Computed values

rhombohedral ordered PbHf$_{0.5}$Ti$_{0.5}$O$_3$ (space group R3m); WC; directional harmonic mean hole mass ⟨1/m$_h$*⟩⁻¹: 0.521 m_e
Pd; GFN1-xTB (tight binding); shear modulus (VRH average): 8.47 GPa; modulus of elasticity (Hill average): 24.95 GPa; elastic stiffness coefficient c$_{11}$: 151.0 GPa; elastic stiffness coefficient c$_{12}$: 148.4 GPa; elastic stiffness coefficient c$_{44}$: 22.55 GPa; Voigt-Reuss-Hill Poisson ratio ν$_{VRH}$: 0.472; vs experiment: shear modulus = 43 GPa (polycrystal, coarse-grained, fully dense), Young's modulus = 117 GPa (99.5% purity), C11 = 226.2 GPa (280 K), C12 = 176 GPa (cubic, single crystal), C44 = 71.7 GPa (single crystal, 300 K, adiabatic), Poisson's ratio = 0.39 (fcc)
tetragonal Y$_2$AgGa (space group P4/mmm), P = 1.5 GPa; PET-OMat-S (machine-learned potential) (remark: without LO-TO splitting); highest Γ-point phonon frequency: 153 1/cm
β-NiAl; PBEsol (remark: without LO-TO splitting); highest Γ-point phonon frequency: 303 1/cm
trigonal HfZrSiO$_6$ (space group P3m1), at the lattice parameters of HfZrTiO$_6$; GW (G₀W₀@PBE); calculated minimum direct band gap: 3.769 eV
Ba3TaTi2O9 (space group P4/mmm); PBE; E$_{form}$: -3.05 eV per atom
SSb2SeTe, 2D sheet, +1.5% biaxial strain in its plane; HSE06@PBE; calculated band-gap energy: 1.20 eV
orthorhombic ordered Na$_{0.5}$Li$_{0.5}$SbSe$_2$ (space group Pmm2); r2SCAN; lattice parameter a: 4.079 angstrom; lattice parameter b: 5.699 angstrom; cell length c: 8.534 angstrom; ρ$_{calc}$: 4.933 g/cm3; average nearest-neighbour interatomic distance: 2.764 angstrom; shortest Li nearest-neighbour distance: 2.677 angstrom
rhombohedral Ta$_3$V$_8$W (space group R3m), under biaxial strain of -1.2% in the (0001) plane; PET-OMat-S (machine-learned potential); total energy per atom referenced to zero strain: 3.289 meV per atom; mean biaxial stress (tension positive): -3.077 GPa
cubic Te (space group Pm-3m), under biaxial strain of -3.6% in the (001) plane, other dimensions fixed; LDA (remark: doubtful: it includes the strain energy of another functional's geometry); total energy per atom referenced to zero strain: 0.635 meV per atom
orthorhombic AlPSe$_4$ (space group I222); r²SCAN+D3(BJ); directional harmonic mean hole mass ⟨1/m$_h$*⟩⁻¹: 1.343 m_e
Mg2GeSiN4 (space group P21); optB88-vdW (remark: doubtful: it includes the strain energy of another functional's geometry); E$_{form}$: -1.05 eV per atom
Ti12Cd2TlSn (space group P-6m2); MACE-MPA-0 (machine-learned potential); volume per atom: 18.0 Å3/atom
Ca2TiRuO6 (space group Fm-3m); PBE; E$_{form}$: -2.41 eV per atom
ZnIn2Se4 (space group Aem2), +2.4% biaxial strain in the (001) plane, other dimensions held; PBEsol; effective mass of electrons: 0.10 m_e
tetragonal K$_2$MnCoF$_6$ (space group P4/mmm), +2.4% strain applied along the [100] axis; r2SCAN (remark: not the ground state); electronic density of states near the Fermi level (within about 0.2 eV): 0.117 states/eV per atom; spin polarisation near the Fermi level: -37.39 %; largest atomic spin magnetic moment: 4.109 Bohr magnetons
monoclinic ordered Mg$_{0.4}$Zn$_{0.6}$O (space group Cm), under biaxial strain of -1.2% in the (001) plane; r2SCAN; total energy per atom referenced to zero strain: 1.636 meV per atom; mean biaxial stress (tension positive): -1.762 GPa
monoclinic Pb$_2$ScTaS$_6$ (space group C2/m); PBE0; calculated minimum direct band gap: 2.154 eV
ordered Sn$_{0.5}$Ge$_{0.5}$Sb$_2$Te$_4$, freestanding sheet; PBEsol (remark: doubtful); ionization potential (IP): 5.12 eV
hexagonal PtCu (space group P6$_3$/mmc); r2SCAN (remark: doubtful: it includes the strain energy of another functional's geometry); E$_{form}$: -0.17 eV per atom
KLaSn2O6 (space group P4/mmm), +2% biaxial strain in the (110) plane; r²SCAN+rVV10; volume per atom: 13.6 Å3/atom
orthorhombic ordered Hf$_{0.25}$Ti$_{0.25}$Zr$_{0.5}$O$_2$ (space group Immm), at the lattice parameters of HfTiGe$_2$O$_8$; PET-OMAD-S (machine-learned potential) (remark: without LO-TO splitting); highest Γ-point phonon frequency: 953 1/cm
CdO, freestanding sheet; PBE; average nearest-neighbour interatomic distance: 2.285 angstrom; thickness between the outermost atoms: 2.474 angstrom; lattice parameter a: 3.232 angstrom; average distance from the Cd site to its 4 nearest neighbors: 2.286 angstrom
TaMo2CrN4 (space group P3m1), at 3 GPa; PBE (remark: doubtful); electronic density of states near the Fermi level (within about 0.2 eV): 0.392 states/eV per atom